Simulation summary

C6H8N10O10 (space group P-1), at 6 GPa / rVV10 (remark: doubtful) / hole effective mass mh* harmonically averaged over directions 2.276 mₑ
As2S3 (space group P21/m) / r²SCAN+D3(BJ) / hole effective mass mh* harmonically averaged over directions 0.404 mₑ / median of the energy distribution of optical transitions 2.500 eV
Hf2Pd2GaBi (space group P-4m2) / vdW-DF3-opt1 (remark: doubtful: the gap is so narrow that the bands may be inverted) / hole effective mass mh* harmonically averaged over directions 0.688 mₑ
Zr2Pt2GaBi (space group I-42d), -1% (110) biaxial strain / GGA-PBEsol / hole effective mass mh* harmonically averaged over directions 0.523 mₑ / energy relative to the unstrained structure 3.124 meV atom⁻¹ / half-trace of the in-plane stress tensor (compression negative) -2.436 GPa
Lu2SSe2 (space group Immm) / GGA-PBEsol / hole effective mass mh* harmonically averaged over directions 0.327 mₑ
Mg2LaZnAs3 (space group P63/mmc) / v2-sregTM / hole effective mass mh* harmonically averaged over directions 0.200 mₑ
BeCd5Te6 (space group P3m1), +2.4% (11-20) biaxial strain / LDA / hole effective mass mh* harmonically averaged over directions 0.144 mₑ
InSc2Al4N7 (space group R3m), +1% (0001) biaxial strain / r²SCAN / hole effective mass mh* harmonically averaged over directions 0.757 mₑ / energy relative to the unstrained structure 2.615 meV atom⁻¹ / half-trace of the in-plane stress tensor (compression negative) 3.577 GPa
C26H16O2 (space group P21/c) / r²SCAN+D3(BJ)-ATM / hole effective mass mh* harmonically averaged over directions 1.988 mₑ
C8H6I4 (space group P-1) / LDA / hole effective mass mh* harmonically averaged over directions 1.181 mₑ
C16F8I2 (space group P21/c), at 8 GPa / r²SCAN+D3(BJ)-ATM / hole effective mass mh* harmonically averaged over directions 1.565 mₑ
Be3HgSe4 (space group P-43m) / HLE17 / hole effective mass mh* harmonically averaged over directions 0.413 mₑ
C26H16Te2 (space group P2/c) / HLE16 / hole effective mass mh* harmonically averaged over directions 3.299 mₑ
ordered ZnSe0.2Te0.8 (space group Cm) / GGA-PBEsol / hole effective mass mh* harmonically averaged over directions 0.194 mₑ
Y2MnS4 (space group Fd-3m) / GGA-PBEsol / hole effective mass mh* harmonically averaged over directions 0.416 mₑ / polycrystalline shear modulus in the Voigt-Reuss-Hill approximation 24.33 GPa / Young's modulus (Voigt–Reuss–Hill average) 65.26 GPa / elastic stiffness constant C11 94.01 GPa / elastic stiffness constant C12 55.79 GPa / elastic stiffness constant C44 28.60 GPa
SnO2, 2D slab / GGA-PBEsol / hole effective mass mh* harmonically averaged over directions 3.574 mₑ / average in-plane Young's modulus Y2D 123.4 N/m